Simulation summary

## WYN₂ (010) (#2)
DFT (r2SCAN) results
electron work function: 3.32 eV

## Sc₂Y₃Ge₃ (0001) (#193)
DFT (r2SCAN) results
electron work function: 2.76 eV

## Pb₂Pt (100) (#140)
DFT (r2SCAN) results
electron work function: 3.67 eV

## TaV2C (Cmcm), (010) surface
DFT (r2SCAN) results
electron work function: 4.35 eV

## Bi₃Sr (100) (#221)
DFT (r2SCAN) results
electron work function: 4.08 eV

## WNb₄Si₃ (111) (#140)
DFT (r2SCAN) results
electron work function: 4.26 eV

## Al₅Ni₂Ho (100) (#71), without spin polarization
DFT (r2SCAN) results
electron work function: 4.48 eV

## Ti₃CO (110) (#15)
DFT (r2SCAN) results
electron work function: 2.97 eV

## W₄Ta (112̄0) (#166)
DFT (r2SCAN) results
electron work function: 4.78 eV

## Ho2Tl3 (P4/m), (121) surface
DFT (r2SCAN) results
electron work function: 3.85 eV

## SnTa (110) (#198)
DFT (r2SCAN) results
electron work function: 4.58 eV

## TiZn2Al (P4/mmm), (110) surface
DFT (r2SCAN) results
electron work function: 4.21 eV

## Ta₂ZrC₂ (011) (#71)
DFT (r2SCAN) results
electron work function: 3.86 eV

## Hf2InN (P63/mmc), (10-13) surface
DFT (r2SCAN) results
electron work function: 3.95 eV

## Mg7Au2In (I4/mmm), (114) surface
DFT (r2SCAN) results
electron work function: 3.90 eV

## titanium monoxide (TiO) (#189), (101̄1)-oriented surface
DFT (r2SCAN) results
electron work function: 3.47 eV
experiment: TiO (phase not stated): work function = 4.7 eV (photoemission spectroscopy)

## YGaGe (P63/mmc), (11-20) surface
DFT (r2SCAN) results
electron work function: 4.05 eV

## Hf3Zr2Si4 (P21/c), (102) surface
DFT (r2SCAN) results
electron work function: 3.90 eV

## Bi₂Ca₃O (150) (#63)
r²SCAN+rVV10 results
electron work function: 3.80 eV

## AuZr₅Sb₃ (101̄0) (#193)
DFT (r2SCAN) results
electron work function: 4.13 eV

## ZrHfO (110) (#14)
DFT (r2SCAN) results
electron work function: 3.16 eV

## Pt₅Pr (213̄1) (#191)
DFT (r2SCAN) results
electron work function: 4.66 eV

## Al₂BaGe₂ (101̄1) (#164)
DFT (r2SCAN) results
electron work function: 3.22 eV

## ZrTiIr (Imma), (103) surface
DFT (r2SCAN) results
electron work function: 3.80 eV

## AlFe₃Zr₂ (101̄2) (#194)
r²SCAN+rVV10 results
electron work function: 3.72 eV

## Mn₂WB₄ (015) (#71)
DFT (r2SCAN) results
electron work function: 4.54 eV

## WTiB (151) (#63)
DFT (r2SCAN) results
electron work function: 3.84 eV

## Heusler Ni2MnSn (Fm-3m), (221) surface
DFT (r2SCAN) results
electron work function: 4.17 eV

## hcp hafnium (112̄0)
DFT (r2SCAN) results
electron work function: 3.11 eV
experiment: Hf (hcp, P63/mmc): work function = 3.9 eV (photoemission)

## NiYSi₂ (110) (#63), without spin polarization
DFT (r2SCAN) results
electron work function: 3.25 eV

## Cd₂PdLa (113) (#63)
DFT (r2SCAN) results
electron work function: 3.67 eV

## C15 ZrCo2 (Fd-3m), (331) surface
DFT (r2SCAN) results
electron work function: 3.91 eV